formula; space group; method; remark; surface energy [J/m2]
beta-antimony dioxide (1 0 0) surface; -; r²SCAN+rVV10; may be polar; 1.6
Bi4WO8Te (1 0 0) surface; Ima2; r²SCAN; -; 0.4